{"compound": "amorphous InGaZnO4", "system": "O atom (bonded to 2 In and 2 Ga; to 1 In and 2 Ga without the defect; 3.85 Å from the defect) at an O vacancy (charge 0; the missing O was bonded to 2 Ga and 1 Zn; nearest metals Ga at 1.1 Å, Zn at 2.1 Å, Ga at 2.8 Å, Ga at 3.0 Å and Ga at 3.2 Å)", "method": "r2SCAN meta-GGA", "remark": "not checked against measurements; a learned potential made the glass; with the core hole its sign may differ", "O 1s binding energy shift in the initial-state approximation, relative to the O mean in the pristine film [eV]": 0.38, "O 1s binding energy shift in the initial-state approximation, relative to the same atom without the defect [eV]": 0.32}